First-principles data

Calculations on La3Au3Bi4 (space group I-43d) (temperature: 900, bands: hse06, doping: 20) with Boltzmann transport with scattering in proportion to the density of states (r²SCAN's bands fitted to HSE06's, without spin-orbit coupling) yield a Seebeck coefficient α with DOS-proportional scattering at an n-type carrier density of 10²⁰ cm⁻³ and 900 K of -146 μV K⁻¹ and a Seebeck coefficient at 900 K and a hole concentration of 10²⁰ cm⁻³ (scattering rate proportional to the DOS) of 332 μV K⁻¹.
With r²SCAN+rVV10, we obtain for SrSnSb2 (space group I-42d) a volume of 36.4 Å³ per atom.